Computed values

Calculations on the (100) surface of Ca3Ag2Zn (Cmmm) (7.7 Å film) with r²SCAN yield a work function Φ of 2.88 eV.

Calculations on a neutral As vacancy (site 2 of 2) in Ga5NAs4 (Imm2) (30-atom cell, from the pure elements) with LDA (remark: doubtful: it includes the strain energy of another functional's geometry) yield an E_f of 2.78 eV.

Calculations on indium replacing aluminum (In_Al) (15-fold site) in Nb3CrAl2C2 (P3m1) (1-in-8 replacement) with GGA-PBEsol yield an energy of substitution of 0.49 eV.

Calculations on a neutral missing gallium atom (v_Ga) (site 1 of 2) in Zn3Ga2Ge3N8 (P-4) (32 atoms per supercell) with r²SCAN yield a total spin magnetic moment of the cell of 3 μB and a maximum spin magnetic moment on a single atom of 0.539 μB.

With HSE, we obtain for the (110) surface of SnGe4 (I41/a) (9.8 Å film, hydrogen-capped) a calculated band gap of 1.72 eV.

Calculations on a (101)-oriented surface of HfSb2 (I4/mcm) (film 6.8 angstroms in thickness) with HSE yield a calculated band gap of 0.00 eV.

Calculations on cadmium replacing palladium (Cd_Pd) in Ti3Pd (Pm-3n) (1-in-8 replacement) with HSE yield an energy of substitution of 1.61 eV.

With GGA-PBEsol, we obtain for a (100)-oriented surface of TiVC (I-4m2) (film 8.2 angstroms in thickness) a surface formation energy of 2.27 J/m².